Calculated properties

Crystal	Symmetry	expt.	Theory	Result
δ′-NbN	P63/mmc	NbN (phase not stated): density 8470 kg/m³, cohesive energy 7.51 eV per atom	r²SCAN	density 8.33 g/cm³; cohesive energy 6.92 eV/atom; states at Fermi level 0.172 per eV per atom
intermetallic Y2MgNi2	P4/mbm	-	GGA-PBEsol	density 5.43 g/cm³; energy above competing phases 0 meV/atom; states at Fermi level 0.77 per eV per atom
Gd25Rh53	P-6m2	-	r²SCAN	density 11.31 g/cm³; energy above competing phases 5 meV/atom; cohesive energy 5.69 eV/atom; states at Fermi level 0.55 per eV per atom
YSeS	P2_1/c	-	r²SCAN	density 5.11 g/cm³; cohesive energy 5.10 eV/atom; states at Fermi level 0.052 per eV per atom
strontium lanthanum aluminum oxide Sr2LaAlO5	Ima2	-	r²SCAN	density 5.39 g/cm³; energy above competing phases 21 meV/atom; cohesive energy 6.14 eV/atom
radium platinum selenide Ra6Pt2Se	C2/m	-	r²SCAN	density 6.51 g/cm³; energy above competing phases 68 meV/atom; cohesive energy 3.39 eV/atom; states at Fermi level 0.69 per eV per atom
CdZn4Be3Se8	P1	-	r²SCAN	density 5.06 g/cm³; energy above competing phases 34 meV/atom; cohesive energy 3.25 eV/atom
cadmium titanium nitride Cd2Ti4N3	R-3m	-	r²SCAN	density 6.66 g/cm³; energy above competing phases 7 meV/atom; cohesive energy 5.29 eV/atom; states at Fermi level 0.44 per eV per atom
Cu9O10	P-1	-	r2SCAN+U+rVV10	density 6.16 g/cm³; energy above competing phases 75 meV/atom
Ni2Co3Ge3B	P6_3/mcm	-	r²SCAN	density 8.60 g/cm³; energy above competing phases 155 meV/atom; cohesive energy 4.64 eV/atom; states at Fermi level 0.26 per eV per atom
ZnBa2SF4	Amm2	-	r²SCAN	density 5.17 g/cm³; energy above competing phases 121 meV/atom; cohesive energy 4.76 eV/atom
PtCaSiO5	C2/c	-	r²SCAN	density 6.11 g/cm³; energy above competing phases 47 meV/atom; cohesive energy 5.56 eV/atom
Sn4Sc4Ba5NaRb	I4mm	-	r2SCAN+rVV10	density 4.09 g/cm³; energy above competing phases 56 meV/atom; cohesive energy 3.47 eV/atom; states at Fermi level 0.51 per eV per atom
Ni2Te	C2/m	-	r²SCAN	density 7.67 g/cm³; cohesive energy 3.96 eV/atom; states at Fermi level 0.741 per eV per atom
cesium rhenium oxide CsReO4	Pbcn	CsReO4 (orthorhombic H0_4, Pnma): density 4.99 g/cm³	r2SCAN+rVV10	density 4.90 g/cm³; energy above competing phases 29 meV/atom; cohesive energy 5.40 eV/atom
Fe2Al	P-3m1	-	r²SCAN	density 6.26 g/cm³; cohesive energy 4.44 eV/atom; states at Fermi level 0.923 per eV per atom
hafnium silicide Hf2Si3	Pmma	-	r²SCAN	density 8.28 g/cm³; cohesive energy 5.82 eV/atom; states at Fermi level 0.483 per eV per atom
holmium phosphide HoP5	P2_1/m	-	r²SCAN	density 4.39 g/cm³
Al4CdAs2Se4	C222	-	r2SCAN+rVV10	density 4.23 g/cm³; energy above competing phases 19 meV/atom; cohesive energy 3.83 eV/atom
intermetallic IrCu	P6_3/mmc	-	r²SCAN	density 16.19 g/cm³; energy above competing phases 67 meV/atom; cohesive energy 5.43 eV/atom; states at Fermi level 0.78 per eV per atom
magnesium zinc oxide Mg2ZnO3	C2/c	-	r2SCAN+rVV10	density 4.79 g/cm³; energy above competing phases 23 meV/atom; cohesive energy 4.86 eV/atom
CaScSb	P4/nmm	-	r2SCAN+rVV10	density 4.24 g/cm³; cohesive energy 4.05 eV/atom; states at Fermi level 0.24 per eV per atom
K2CdZnP2	Pmmn	-	r²SCAN	density 3.39 g/cm³; energy above competing phases 11 meV/atom; cohesive energy 2.37 eV/atom
V2Ni2AgNaO8	P2_1/m	-	r2SCAN+rVV10	density 4.57 g/cm³; energy above competing phases 74 meV/atom; cohesive energy 5.22 eV/atom
Ni11Zr35HfN12Po	P1	-	r²SCAN	density 7.41 g/cm³; energy above competing phases 26 meV/atom; cohesive energy 6.30 eV/atom; states at Fermi level 0.51 per eV per atom
tantalum niobium sulfide Ta3Nb2S2	I4/mmm	-	r²SCAN	density 10.82 g/cm³; energy above competing phases -6 meV/atom; cohesive energy 6.76 eV/atom; states at Fermi level 0.44 per eV per atom
RbPa2P3	P-3m1	-	r²SCAN	density 6.66 g/cm³; cohesive energy 5.09 eV/atom; states at Fermi level 0.763 per eV per atom
RbSc13Ti6S32	P2/m	-	GGA-PBEsol	density 2.66 g/cm³; energy above competing phases 29 meV/atom
intermetallic ErMgAu	P-62m	-	r²SCAN	density 9.79 g/cm³; energy above competing phases -40 meV/atom; states at Fermi level 0.66 per eV per atom
V4GaTe4Se4	F-43m	-	r2SCAN+rVV10	density 6.00 g/cm³; energy above competing phases 38 meV/atom; cohesive energy 4.08 eV/atom
Li4Sr2CaGe2N6	Cm	-	r²SCAN	density 4.09 g/cm³; energy above competing phases 5 meV/atom; cohesive energy 3.98 eV/atom
Cu3PSe4	P-43m	-	r2SCAN+rVV10	density 5.52 g/cm³; energy above competing phases 35 meV/atom; cohesive energy 3.50 eV/atom; states at Fermi level 0.24 per eV per atom